Relaxed structures from a DFT study of interstitial O near the interface of amorphous HfO2 on amorphous InGaZnO4

They can include metastable forms and reference structures, such as a clean host or a free molecule. Learned potentials proposed many of the starting structures, and made any amorphous part.

A periodic cell (Ga20Hf40In20O161Zn20, net moment 2 μB), relaxed in r2SCAN:
261
Lattice="11 0 0 0 11 0 0 0 26.3517" pbc="T T T"
O 7.878 1.051 0.059
O 6.055 8.401 0.111
In 1.723 9.318 0.236
O 4.38 5.712 0.44
O 5.183 0.089 0.469
Ga 0.874 4.341 0.717
O 3.438 8.27 0.672
In 9.539 2.162 0.894
O 10.385 5.607 0.9
Zn 5.233 2.029 0.993
O 0.208 7.971 1.122
O 7.634 9.783 1.535
Zn 6.984 7.509 1.6
O 7.186 5.434 1.694
In 4.841 9.57 1.821
In 1.885 1.045 1.908
In 9.698 9.56 1.868
O 0.743 10.301 1.854
O 0.752 2.844 1.985
O 1.848 5.365 1.989
Zn 7.266 0.602 2.064
O 3.659 2.158 2.199
Ga 8.998 5.522 2.248
In 3.643 6.604 2.209
O 8.79 7.465 2.32
O 6.621 2.427 2.353
Ga 0.653 6.77 2.469
O 9.253 0.873 2.662
O 9.228 3.672 2.65
O 5.364 7.754 2.791
O 3.202 10.45 2.835
Zn 2.952 3.78 2.897
Zn 6.195 4.215 2.898
O 1.987 7.828 3.13
O 5.851 10.864 3.402
O 4.512 4.885 3.466
Ga 1.615 9.617 3.581
Zn 4.234 0.942 3.715
O 10.468 5.939 3.652
Zn 8.146 2.45 3.839
In 0.106 3.849 3.795
O 10.337 9.301 3.937
O 1.226 0.627 4.101
O 7.678 5.996 4.533
In 9.137 7.609 4.538
In 10.197 0.387 4.609
O 1.998 4.004 4.589
In 5.797 7.193 4.76
Ga 6.841 10.387 4.848
O 6.78 3.278 5.025
O 3.678 6.821 4.955
O 7.302 8.66 4.995
O 8.176 0.683 5.24
O 10.21 2.65 5.215
O 3.746 1.737 5.396
O 2.068 9.436 5.439
In 3.662 4.804 5.55
Ga 7.279 4.815 5.889
In 2.026 0.627 6.092
Zn 5.439 2.166 6.064
Ga 3.004 8.015 6.13
O 5.974 0.093 6.333
O 5.653 5.607 6.32
O 9.925 7.524 6.5
O 10.971 10.746 6.515
O 4.768 8.472 6.71
Zn 0.391 8.806 6.8
Ga 10.645 3.077 6.959
Ga 7.742 0.981 7.094
O 8.348 4.903 7.395
O 1.838 7.451 7.423
O 0.07 4.787 7.479
Ga 4.878 10.141 7.477
O 1.008 1.934 7.613
O 3.288 4.481 7.569
Ga 9.754 6.124 7.638
O 6.476 2.26 7.696
Zn 5.583 6.974 7.724
O 3.136 10.715 7.707
O 9.205 2.176 7.776
Zn 1.758 5.614 8.085
O 8.465 10.601 8.081
In 10.402 0.405 8.457
O 7.224 7.274 8.686
In 7.815 3.475 8.921
O 0.566 9.536 8.876
O 5.76 10.411 9.042
Zn 2.072 2.238 9.149
Ga 4.22 4.521 9.242
O 4.523 6.43 9.236
Ga 2.367 9.961 9.247
In 7.566 9.197 9.277
Zn 5.517 1.385 9.441
O 10.229 6.711 9.387
O 3.956 2.664 9.551
O 6.105 4.478 9.987
O 3.663 8.883 9.954
O 2.422 5.366 10.089
Ga 10.872 8.363 10.155
O 2.182 0.436 10.282
O 7.179 1.971 10.268
O 10.088 0.944 10.431
In 6.34 6.578 10.548
Ga 3.175 7.121 10.506
O 8.973 3.996 10.63
O 9.245 9.09 10.68
Ga 9.633 5.709 10.844
O 1.371 2.702 10.944
O 1.435 7.889 11.054
O 6.458 8.741 11.084
Ga 4.902 9.827 11.095
O 5.073 0.645 11.305
In 8.294 0.661 11.372
Zn 0.68 0.644 11.533
In 3.422 1.817 11.586
Ga 1.736 4.37 11.599
Zn 6.824 3.383 11.679
O 8.171 6.461 11.651
O 0.035 5.123 11.883
O 4.544 6.714 11.862
O 3.501 3.896 12.15
In 9.899 3.193 12.459
O 0.404 9.93 12.522
In 8.418 8.521 12.6
O 4.128 9.364 12.735
O 7.976 2.212 12.876
Ga 4.464 5.211 12.898
Ga 1.156 8.266 12.948
O 7.738 10.567 12.986
O 6.192 4.514 13.138
O 10.518 7.294 13.104
O 10.784 1.466 13.202
O 2.673 0.988 13.331
Zn 5.408 8.187 13.443
O 2.088 6.621 13.462
O 1.178 3.829 13.58
Zn 7.775 5.776 13.682
O 7.095 7.562 13.841
O 9.414 4.598 13.971
Zn 10.37 10.647 13.966
Hf 0.297 5.632 14.129
Zn 3.29 10.281 14.17
O 9.756 8.862 14.309
Hf 1.456 2.057 14.49
Hf 7.37 0.998 14.58
O 4.294 5.507 14.732
O 1.843 8.797 14.74
O 5.62 2.258 15.048
O 8.95 0 15.31
Hf 3.004 7.098 15.306
O 4.677 8.238 15.315
Hf 5.71 4.233 15.397
O 0.658 0.297 15.515
O 8.39 2.423 15.718
O 7.364 5.234 15.664
O 6.077 10.841 15.732
O 2.877 2.602 15.85
O 0.09 2.793 15.913
O 1.687 5.583 15.861
O 10.248 6.026 15.87
O 3.332 10.728 16.057
Hf 9.182 4.292 16.18
Hf 4.52 1.253 16.52
Hf 9.972 1.194 16.557
Hf 1.266 9.71 16.722
Hf 5.827 9.044 16.765
O 7.499 8.043 16.931
O 2.376 7.834 17.149
O 10.794 8.241 17.185
O 5.4 4.281 17.329
Hf 1.762 3.363 17.471
Hf 0.597 6.397 17.451
O 10.873 4.339 17.643
O 10.443 10.609 17.785
O 5.066 7.403 17.892
O 5.841 1.472 18.035
O 8.308 4.64 17.958
Hf 6.737 6.111 18.144
Hf 9.021 8.749 18.144
O 9.307 1.986 18.296
O 3.46 2.285 18.264
O 2.215 10.256 18.346
O 5.083 9.923 18.512
O 1.012 1.986 18.646
O 2.106 5.137 18.569
O 7.937 10.401 18.555
Hf 3.531 8.496 19.009
Hf 5.207 3.216 19.147
O 8.106 7.184 19.207
Hf 9.817 3.783 19.299
O 10.581 6.122 19.322
Hf 9.655 0.419 19.63
Hf 6.298 0.25 19.743
Hf 2.542 0.844 19.672
O 5.827 5.296 19.694
O 1.657 7.768 19.699
O 9.968 8.957 19.972
O 6.829 2.5 20.161
O 4.545 1.269 20.368
Hf 1.376 5.763 20.384
O 8.624 4.775 20.544
O 0.501 0.174 20.602
O 2.986 9.926 20.608
O 0.412 4.031 20.727
O 4.259 7.595 20.652
O 9.679 2.201 20.755
O 4.156 3.828 20.788
O 8.099 0.169 20.918
Hf 9.251 6.683 20.917
Hf 0.786 9.126 21.037
O 2.258 1.993 21.376
O 5.976 9.919 21.439
Hf 4.67 5.717 21.585
Hf 7.524 3.53 21.733
O 0.153 7.024 21.755
Hf 0.367 2.232 21.867
O 7.899 7.825 21.859
O 2.546 5.932 21.991
Hf 4.174 9.221 22.248
Hf 4.114 2.328 22.315
O 6.51 5.199 22.281
Hf 7.893 9.776 22.389
O 2.073 8.688 22.601
O 10.066 9.55 22.569
O 4.022 0.219 22.836
O 6.149 2.413 22.874
O 8.954 5.646 22.868
O 5.085 7.382 23.088
O 4.146 4.284 23.21
O 8.702 2.893 23.256
O 0.602 0.809 23.449
O 0.395 3.391 23.518
Hf 1.525 6.964 23.455
Hf 7.243 6.722 23.56
O 8.507 0.114 24.011
O 7.249 8.76 24.115
O 3.249 2.112 24.29
Hf 9.685 4.415 24.343
Hf 10.391 10.414 24.371
O 3.956 9.262 24.509
O 6.114 0.302 24.567
Hf 7.301 1.991 24.578
O 0.09 6.017 24.605
O 2.948 6.339 24.705
Hf 4.117 0.237 24.865
O 5.886 5.833 24.884
O 0.607 8.625 24.885
Hf 1.194 2.062 24.998
Hf 4.002 4.347 25.176
O 8.478 6.348 25.271
Hf 4.577 7.416 25.317
O 8.232 3.603 25.611
O 5.563 3.058 25.722
Hf 7.267 10.021 25.788
O 10.787 0.807 25.92
O 10.739 3.348 25.926
Hf 10.149 7.271 25.869
O 9.296 9.249 25.904
O 2.258 3.686 26.008
O 2.376 0.382 26.114
Zn 6.863 4.842 26.242

A periodic cell (Ga20Hf40In20O161Zn20, charge -2), relaxed in r2SCAN:
261
Lattice="11 0 0 0 11 0 0 0 26.3517" pbc="T T T"
O 7.861 1.076 0.067
O 6 8.455 0.113
In 1.672 9.387 0.264
O 4.343 5.754 0.369
O 5.145 0.174 0.454
O 3.386 8.322 0.627
Ga 0.845 4.371 0.759
In 9.508 2.19 0.915
O 10.339 5.62 0.855
Zn 5.151 2.096 1.016
O 0.159 7.988 1.172
O 7.598 9.816 1.541
O 7.166 5.488 1.626
Zn 6.908 7.531 1.607
In 4.823 9.626 1.779
In 1.838 1.147 1.894
In 9.647 9.542 1.912
O 0.681 10.361 1.873
O 0.655 2.886 2.011
Zn 7.22 0.646 2.06
O 1.792 5.41 2.05
In 3.592 6.645 2.101
Ga 8.974 5.551 2.194
O 3.606 2.281 2.264
O 6.596 2.49 2.298
O 8.707 7.465 2.354
Ga 0.636 6.843 2.564
O 9.18 0.961 2.724
O 9.179 3.73 2.658
O 3.177 10.585 2.691
Zn 6.187 4.264 2.835
O 5.26 7.815 2.766
Zn 3.053 3.904 3.1
O 1.99 7.919 3.136
O 4.583 5.091 3.371
O 5.806 10.916 3.381
Ga 1.689 9.735 3.535
Zn 4.185 0.988 3.737
O 10.416 5.97 3.668
Zn 8.132 2.451 3.831
In 0.044 3.87 3.837
O 10.165 9.292 3.973
O 1.166 0.662 4.108
O 7.475 5.906 4.566
In 8.961 7.578 4.571
In 10.163 0.348 4.666
O 1.942 4.037 4.677
In 5.583 6.993 4.675
Ga 6.753 10.303 4.824
O 7.086 8.545 4.932
O 6.747 3.13 5.032
O 3.502 6.699 5.039
O 8.146 0.529 5.292
O 10.155 2.676 5.267
O 2.407 9.638 5.258
O 3.674 1.79 5.43
Ga 7.092 4.691 5.901
In 3.324 4.839 5.966
Ga 2.895 8.084 6.046
In 2.012 0.59 6.132
Zn 5.425 2.041 6.066
O 5.852 0.019 6.264
O 5.416 5.362 6.412
O 9.658 7.505 6.547
O 0.015 10.655 6.553
O 4.666 8.371 6.703
Ga 10.572 3.122 7.033
Zn 0.113 8.738 7.023
Ga 7.763 0.864 7.124
O 1.6 7.479 7.145
O 8.186 4.793 7.365
Ga 4.825 10.044 7.453
O 0.959 1.934 7.614
O 10.872 4.851 7.608
O 6.467 2.103 7.71
Ga 9.434 6.143 7.74
Zn 5.519 6.913 7.668
O 9.198 2.1 7.828
O 3.082 10.596 7.75
O 2.862 4.514 7.974
O 8.543 10.52 8.102
Zn 1.419 5.931 8.363
In 10.447 0.375 8.539
O 7.195 7.206 8.561
In 7.715 3.384 8.916
O 5.828 10.303 8.924
O 0.49 9.458 8.995
Zn 2.113 2.289 9.087
O 4.444 6.388 9.189
Ga 4.229 4.423 9.341
In 7.609 9.097 9.279
Ga 2.308 9.876 9.317
O 9.891 6.819 9.427
Zn 5.591 1.223 9.453
O 4.007 2.532 9.574
O 6.057 4.423 9.876
O 1.498 6.975 10.057
O 3.607 8.859 10.11
O 2.164 0.452 10.221
O 7.239 1.84 10.337
In 6.296 6.53 10.45
Ga 0 8.195 10.47
O 10.158 0.964 10.567
O 8.841 3.985 10.571
Ga 3.281 7.043 10.55
O 1.338 2.716 10.846
O 9.15 9.328 10.789
O 3.194 5.03 10.933
Ga 9.502 5.748 10.908
O 6.459 8.667 11.029
Ga 4.919 9.669 11.222
O 5.171 0.468 11.277
In 8.269 0.394 11.403
In 3.485 1.559 11.535
Zn 0.756 0.235 11.591
O 10.978 4.822 11.629
O 7.933 6.339 11.64
Ga 1.785 4.205 11.743
O 1.053 9.303 11.668
In 10.212 2.782 11.8
Zn 7.154 3.282 11.792
O 4.684 6.715 11.938
O 10.357 7.165 12.171
Ga 4.381 4.968 12.617
In 8.614 8.543 12.745
O 8.4 2.096 12.832
O 3.431 3.285 12.778
O 4.262 9.267 12.882
O 6.095 4.327 13.026
O 0.287 1.444 13.133
O 7.841 10.558 13.225
Ga 0.976 8.552 13.338
O 2.828 0.746 13.372
Zn 7.486 5.758 13.538
Zn 5.49 7.971 13.486
O 1.213 4.107 13.568
Hf 10.971 5.705 13.619
O 1.733 6.842 13.584
O 9.192 4.798 13.829
O 7.26 7.623 13.943
O 10.337 9.117 13.924
Zn 10.649 10.95 14.222
Hf 2.03 2.351 14.258
Zn 3.48 10.201 14.337
O 4.168 5.517 14.431
Hf 7.784 1.039 14.702
O 1.97 8.937 14.918
O 6.108 2.312 15.128
Hf 5.43 4.197 15.337
Hf 2.952 7.015 15.304
O 4.69 8.052 15.352
O 9.3 0.198 15.606
O 7.111 5.237 15.577
O 10.532 6.036 15.612
O 0.953 0.263 15.722
O 9 2.631 15.683
O 3.531 2.8 15.692
O 0.874 2.748 15.832
O 6.5 10.909 15.89
Hf 9.052 4.575 15.972
O 2.08 5.391 16.178
O 3.993 10.604 16.159
Hf 4.933 1.29 16.52
Hf 10.487 1.487 16.733
Hf 5.684 9.161 16.723
Hf 1.098 9.616 16.846
O 7.389 8.12 16.962
O 2.266 7.785 17.175
O 10.651 8.14 17.203
Hf 2.059 3.494 17.322
O 5.331 4.354 17.326
O 10.817 4.268 17.442
Hf 0.612 6.304 17.388
O 8.283 4.824 17.844
O 4.966 7.495 17.926
O 10.478 10.625 17.915
O 6.01 1.56 18.141
Hf 6.636 6.201 18.068
Hf 8.934 8.794 18.148
O 3.553 2.305 18.219
O 9.327 2.037 18.329
O 2.276 10.263 18.288
O 1.078 1.983 18.391
O 5.12 9.966 18.616
O 2.064 5.118 18.673
O 7.934 10.453 18.687
Hf 3.485 8.544 19.02
Hf 5.243 3.306 19.177
Hf 9.787 3.893 19.2
O 10.566 6.079 19.246
O 8.019 7.244 19.192
Hf 9.557 0.511 19.636
Hf 2.539 0.905 19.579
O 5.755 5.397 19.663
Hf 6.273 0.26 19.817
O 1.622 7.826 19.75
O 9.919 8.814 20.013
O 6.833 2.65 20.241
O 4.546 1.336 20.37
O 8.576 4.866 20.448
Hf 1.322 5.791 20.398
O 0.421 0.233 20.573
O 2.935 10.014 20.611
O 0.372 4.046 20.695
O 4.216 7.679 20.687
O 9.613 2.313 20.772
O 4.12 3.885 20.771
Hf 9.216 6.771 20.823
O 8.062 0.24 21.02
Hf 0.723 9.184 21.041
O 2.228 2.028 21.309
O 5.955 9.937 21.505
Hf 4.638 5.775 21.554
Hf 0.333 2.273 21.837
Hf 7.618 3.634 21.778
O 0.091 7.02 21.767
O 7.907 7.842 21.895
O 2.516 5.976 21.988
O 6.464 5.26 22.246
Hf 4.12 9.278 22.244
Hf 4.102 2.385 22.284
Hf 7.868 9.801 22.43
O 2.012 8.741 22.602
O 10.052 9.583 22.58
O 3.998 0.293 22.829
O 8.869 5.515 22.836
O 6.148 2.503 22.898
O 5.042 7.432 23.094
O 4.11 4.332 23.185
O 8.728 2.854 23.316
O 0.575 0.842 23.444
Hf 1.485 7 23.429
O 0.389 3.427 23.509
Hf 7.227 6.725 23.545
O 8.486 0.107 24.051
O 7.215 8.768 24.139
O 3.22 2.182 24.282
Hf 9.665 4.434 24.37
Hf 10.383 10.445 24.383
O 3.924 9.328 24.489
O 6.097 0.327 24.553
Hf 7.278 2.023 24.577
O 0.063 6.051 24.584
O 2.912 6.383 24.683
Hf 4.096 0.3 24.855
O 5.869 5.872 24.859
O 0.586 8.664 24.913
Hf 1.163 2.104 24.984
Hf 3.941 4.379 25.144
O 8.489 6.393 25.218
Hf 4.553 7.462 25.26
O 8.191 3.641 25.626
O 5.507 3.108 25.73
Hf 7.259 10.051 25.787
O 10.768 0.834 25.924
O 10.718 3.362 25.938
Hf 10.14 7.298 25.871
O 9.275 9.266 25.927
O 2.217 3.725 26.03
O 2.348 0.447 26.112
Zn 6.771 4.83 26.223

A periodic cell (Ga20Hf40In20O161Zn20, charge -1, net moment 1 μB), relaxed in r2SCAN:
261
Lattice="11 0 0 0 11 0 0 0 26.3517" pbc="T T T"
O 7.86 1.087 0.08
O 5.995 8.471 0.102
In 1.66 9.404 0.261
O 4.345 5.768 0.355
O 5.145 0.183 0.465
O 3.38 8.344 0.615
Ga 0.845 4.371 0.757
In 9.523 2.177 0.919
O 10.345 5.624 0.85
Zn 5.14 2.101 1.008
O 0.155 7.99 1.174
O 7.601 9.815 1.543
O 7.178 5.509 1.576
Zn 6.91 7.551 1.59
In 4.819 9.635 1.785
In 1.844 1.151 1.906
In 9.647 9.525 1.919
O 0.681 10.364 1.886
O 0.647 2.883 2.012
Zn 7.211 0.641 2.077
O 1.794 5.408 2.053
In 3.577 6.668 2.064
Ga 8.976 5.553 2.183
O 3.604 2.298 2.278
O 6.552 2.485 2.344
O 8.697 7.459 2.369
O 9.17 3.735 2.646
Ga 0.635 6.844 2.568
O 9.157 0.98 2.746
Zn 6.154 4.294 2.7
O 5.254 7.815 2.748
O 3.181 10.596 2.71
Zn 3.05 3.933 3.099
O 1.996 7.916 3.138
O 4.597 5.118 3.349
O 5.812 10.902 3.42
Ga 1.697 9.733 3.543
Zn 4.205 1.01 3.74
O 10.418 5.965 3.67
Zn 8.102 2.482 3.809
In 0.038 3.866 3.838
O 10.147 9.278 3.982
O 1.157 0.653 4.122
O 7.472 5.846 4.556
In 5.572 6.91 4.621
In 8.941 7.559 4.577
In 10.146 0.342 4.662
O 1.943 4.027 4.684
Ga 6.734 10.251 4.864
O 7.043 8.482 4.955
O 3.508 6.675 5.078
O 6.812 3.023 5.151
O 8.149 0.438 5.333
O 10.155 2.671 5.27
O 2.39 9.619 5.278
O 3.681 1.771 5.454
Ga 7.091 4.647 5.906
In 3.309 4.809 5.997
In 2 0.581 6.131
Zn 5.42 1.999 6.111
Ga 2.892 8.068 6.066
O 5.879 10.967 6.35
O 5.408 5.306 6.424
O 9.632 7.497 6.56
O 10.996 10.646 6.564
O 4.627 8.361 6.785
Ga 10.558 3.116 7.031
Zn 0.102 8.727 7.001
Ga 7.752 0.846 7.127
O 1.581 7.465 7.153
O 8.169 4.782 7.386
Ga 4.801 10.026 7.513
O 0.945 1.929 7.62
O 10.851 4.841 7.627
Zn 5.516 6.876 7.65
O 6.44 2.053 7.783
O 9.179 2.089 7.825
Ga 9.413 6.134 7.753
O 3.069 10.619 7.769
O 2.85 4.495 8.013
O 8.502 10.535 8.18
Zn 1.393 5.918 8.364
In 10.437 0.372 8.535
O 7.19 7.175 8.56
In 7.724 3.368 8.928
O 0.464 9.445 8.999
Zn 2.108 2.295 9.081
O 5.746 10.263 9.059
O 4.457 6.375 9.213
In 7.67 9.032 9.294
Ga 2.268 9.875 9.306
Ga 4.23 4.412 9.359
O 9.863 6.82 9.447
Zn 5.595 1.26 9.48
O 4.004 2.52 9.598
O 6.056 4.399 9.889
O 1.48 6.947 10.066
O 3.562 8.841 10.091
O 2.16 0.44 10.232
O 7.23 1.831 10.378
In 6.3 6.49 10.453
Ga 3.262 7.031 10.542
Ga 10.994 8.182 10.473
O 10.166 0.967 10.564
O 8.837 3.973 10.59
O 9.173 9.311 10.813
O 1.367 2.719 10.852
Ga 9.502 5.737 10.93
O 3.22 5.042 10.976
O 6.482 8.618 11.028
Ga 4.988 9.695 10.964
O 5.176 0.486 11.318
In 8.299 0.388 11.415
In 3.45 1.563 11.548
Zn 0.751 0.212 11.595
O 10.987 4.816 11.633
O 7.93 6.33 11.66
O 1.051 9.282 11.673
In 10.229 2.78 11.811
Zn 7.168 3.285 11.824
Ga 1.797 4.202 11.767
O 4.659 6.776 11.975
O 10.36 7.156 12.203
Ga 4.373 4.983 12.643
O 8.414 2.091 12.842
O 3.427 3.284 12.8
In 8.643 8.542 12.775
O 4.408 9.448 12.774
O 6.091 4.351 13.018
O 0.292 1.429 13.124
O 7.859 10.547 13.227
Ga 0.952 8.524 13.337
O 2.828 0.729 13.374
Zn 5.511 8.04 13.361
O 1.201 4.079 13.579
Hf 10.976 5.684 13.642
Zn 7.489 5.763 13.562
O 1.743 6.828 13.591
O 9.189 4.793 13.83
O 7.232 7.638 13.932
O 10.34 9.112 13.959
Zn 10.657 10.951 14.229
Hf 2.029 2.328 14.283
Zn 3.48 10.184 14.319
O 4.17 5.517 14.45
Hf 7.795 1.044 14.709
O 1.989 8.948 14.877
O 6.112 2.312 15.125
O 4.688 8.121 15.2
Hf 5.431 4.191 15.345
Hf 2.961 7.019 15.302
O 9.312 0.201 15.609
O 7.109 5.246 15.571
O 10.518 6.045 15.614
O 0.98 0.29 15.703
O 8.996 2.632 15.685
O 3.533 2.795 15.693
O 0.869 2.767 15.839
O 6.509 10.909 15.88
Hf 9.052 4.574 15.986
O 4 10.601 16.139
O 2.071 5.402 16.17
Hf 4.936 1.288 16.519
Hf 10.491 1.499 16.74
Hf 5.686 9.157 16.674
Hf 1.103 9.637 16.834
O 7.391 8.125 16.938
O 2.264 7.807 17.147
O 10.657 8.156 17.191
Hf 2.061 3.503 17.33
O 5.334 4.349 17.322
O 10.802 4.28 17.439
Hf 0.61 6.318 17.387
O 8.266 4.83 17.841
O 4.934 7.487 17.813
O 10.498 10.641 17.904
O 6.015 1.559 18.135
Hf 6.641 6.202 18.053
Hf 8.935 8.803 18.134
O 3.556 2.307 18.215
O 9.327 2.044 18.328
O 2.288 10.277 18.268
O 1.077 2.001 18.393
O 5.141 9.946 18.582
O 2.061 5.133 18.664
O 7.947 10.463 18.672
Hf 3.487 8.553 18.992
Hf 5.25 3.307 19.177
Hf 9.795 3.895 19.21
O 10.564 6.088 19.238
O 8.015 7.256 19.176
Hf 9.566 0.515 19.634
Hf 2.545 0.913 19.58
O 5.748 5.417 19.643
O 1.623 7.837 19.726
Hf 6.279 0.251 19.802
O 9.919 8.827 19.997
O 6.842 2.669 20.236
O 4.556 1.339 20.36
O 8.579 4.874 20.441
Hf 1.323 5.805 20.394
O 0.434 0.236 20.565
O 4.225 7.684 20.648
O 2.948 10.02 20.588
O 0.376 4.057 20.693
O 9.629 2.313 20.765
O 4.128 3.891 20.765
Hf 9.215 6.782 20.811
O 8.061 0.247 21.007
Hf 0.724 9.189 21.027
O 2.236 2.036 21.305
Hf 4.638 5.788 21.541
O 5.958 9.939 21.487
Hf 0.343 2.278 21.838
Hf 7.618 3.649 21.779
O 0.092 7.033 21.753
O 7.91 7.854 21.884
O 2.519 5.993 21.979
O 6.464 5.275 22.231
Hf 4.122 9.29 22.228
Hf 4.111 2.394 22.281
Hf 7.871 9.811 22.424
O 2.014 8.753 22.585
O 10.049 9.596 22.57
O 4.007 0.301 22.821
O 8.867 5.518 22.831
O 6.157 2.515 22.901
O 5.035 7.447 23.071
O 4.109 4.34 23.179
O 8.744 2.853 23.299
O 0.579 0.848 23.444
Hf 1.488 7.015 23.424
O 0.403 3.433 23.507
Hf 7.231 6.738 23.532
O 8.487 0.119 24.052
O 7.214 8.78 24.13
O 3.226 2.186 24.279
Hf 9.679 4.431 24.355
Hf 10.384 10.45 24.377
O 3.921 9.339 24.474
O 6.098 0.336 24.561
Hf 7.294 2.023 24.569
O 0.064 6.059 24.571
O 2.911 6.397 24.675
O 5.863 5.891 24.836
Hf 4.099 0.306 24.85
O 0.587 8.671 24.906
Hf 1.171 2.106 24.986
Hf 3.943 4.389 25.138
O 8.486 6.406 25.212
Hf 4.552 7.48 25.242
O 8.2 3.644 25.603
O 5.509 3.126 25.737
Hf 7.264 10.057 25.787
O 10.775 0.828 25.925
O 10.721 3.359 25.936
Hf 10.143 7.3 25.862
O 9.276 9.268 25.923
O 2.221 3.731 26.03
O 2.354 0.458 26.118
Zn 6.797 4.854 26.169
